Calculated properties

hafnium germanate (HfGeO4) in I4_1/amd, tetragonal / r2SCAN meta-GGA / 11 component of the elastic stiffness tensor in Voigt notation: 394 GPa / 12 component of the elastic stiffness tensor in Voigt notation: 84.1 GPa / 13 component of the elastic stiffness tensor in Voigt notation: 149 GPa / 33 component of the elastic stiffness tensor in Voigt notation: 466 GPa / 44 component of the elastic stiffness tensor in Voigt notation: 95.7 GPa / 66 component of the elastic stiffness tensor in Voigt notation: 42.8 GPa